Computed values

Within r2SCAN+rVV10, the reaction Si* + F* + Hacac(g) → Si(acac)* + HF(g) at a top Si atom (originally bonded to 3 O and 1 F) on low-cristobalite SiO2(101) with 4.9 F per nm² (periodic surface cell, 1.63 nm² in area) (remark: not checked against measurements) is found to have a reaction energy of ligand uptake of 0.46 eV.
Within HSE06-D3(BJ)//r2SCAN+rVV10, the reaction Al(CH3)* + F* + CH4(g) → Al(CH3)2* + HF(g) at a top Al atom (originally bonded to 3 F and 3 O) on surface-fluorinated α-Al2O3(0001), 10.2 F nm⁻² (rebuilt surface, 1.37 nm² simulation cell) (remark: not checked against measurements; a state may be metastable; the starting site has a lower form; the surface has many rebuilt forms, and lower ones may exist) is found to have a reaction energy of ligand uptake of 3.06 eV.
Within r2SCAN+rVV10, the reaction Zr(NH3)* + NH3(g) → Zr(NH3)2* at the added Zr atom (originally bonded to 6 F) on β-ZrF4(100) with one added ZrF4 unit (1.54 nm² cell) (remark: not checked against measurements) is found to have a reaction energy of ligand uptake of -1.53 eV.
Within RPBE//r2SCAN+rVV10, the reaction Zn* + F* + HCOOH(g) → Zn(HCOO)* + HF(g) at a top Zn atom (originally bonded to 4 F and 1 O) on fluorinated (10-10)-oriented wurtzite ZnO, fluorine areal density 11.9×10¹⁴ cm⁻² (periodic surface cell, 1.34 nm² in area) (remark: not checked against measurements; the surface is metastable, as it has a lower form) is found to have a reaction energy of ligand uptake of 0.42 eV.
The reaction Hf(C2H5)3* + F* + Zn(C2H5)2(g) → Hf(C2H5)4* + ZnF(C2H5)(g) at a top Hf atom (originally bonded to 5 F and 1 O) on amorphous HfO2 with 6.7 F/nm² (periodic surface cell, 1.19 nm² in area) was studied in ωB97M-V//r2SCAN+rVV10 (remark: not checked against measurements; a state may be metastable; one patch of a glass that a learned potential made; the surface is metastable, as it has a lower form), where its reaction energy of ligand uptake equals 2.09 eV.
Within ωB97M-V//r2SCAN+rVV10, the reaction ZrI2* + F* + HI(g) → ZrI3* + HF(g) at a top Zr atom (originally bonded to already come out onto the surface, 6.4 Å from its site, and has 6 F) on fluorinated monoclinic ZrO2(-111), with 18.0 F per nm² (in a rebuilt form of the surface, 1.33 nm² cell) (remark: not checked against measurements; a state may be metastable; the surface has many rebuilt forms, and lower ones may exist; the surface is metastable, as it has a lower form) is found to have a reaction energy of ligand uptake of 0.40 eV.
Within ωB97M-V//r2SCAN+rVV10, the reaction Zr* + pyridine(g) → Zr(py)* (py = pyridine) at a top Zr atom (originally bonded to 6 F) on β-ZrF4(100) (1.54 nm² cell) (remark: not checked against measurements) is found to have a reaction energy of ligand uptake of -1.80 eV.
Within HSE06-D3(BJ)//r2SCAN+rVV10, the reaction Li* + F* + HI(g) → LiI* + HF(g) at a top Li atom (originally bonded to 5 F) on LiF(100) (periodic surface cell, 1.18 nm² in area) (remark: not checked against measurements) is found to have a reaction energy of ligand uptake of 0.12 eV.
The reaction HfBr3* + F* + HBr(g) → HfBr4* + HF(g) at a top Hf atom (originally bonded to 6 F) on a-HfF4 (periodic surface cell, 1.39 nm² in area) was studied in ωB97M-V//r2SCAN+rVV10 (remark: not checked against measurements; a state may be metastable; one site of one small amorphous model), where its reaction energy of ligand uptake equals 0.87 eV.
Within RPBE//r2SCAN+rVV10, the reaction Al(CH3)* + F* + CH4(g) → Al(CH3)2* + HF(g) at the added Al atom (originally bonded to 5 F) on α-AlF3(01-12) with one added AlF3 unit (1.92 nm² cell) (remark: not checked against measurements) is found to have a reaction energy of ligand uptake of 2.00 eV.
Within r2SCAN+rVV10, the reaction GaCl* + F* + HCl(g) → GaCl2* + HF(g) at a top Ga atom (originally bonded to 3 F and 2 O) on fluorinated β-Ga2O3(010), with 11.6 F per nm² (1.37 nm² cell) (remark: not checked against measurements; a state may be metastable; the surface is metastable, as it has a lower form) is found to have a reaction energy of ligand uptake of 0.00 eV.
Within RPBE//r2SCAN+rVV10, the reaction La* + F* + SiH4(g) → LaH* + SiH3F(g) at a top La atom (originally bonded to 9 F) on LaF3(0001) (periodic surface cell, 1.33 nm² in area) (remark: not checked against measurements) is found to have a reaction energy of ligand uptake of 0.83 eV.